Simulation summary

LDA run on NbMoV4 (I-4m2) finished: density of states within about 0.4 eV of the Fermi level = 0.907 states/eV per atom
revPBE0 run on K2LiAs (#160) finished: computed smallest direct gap = 1.518 eV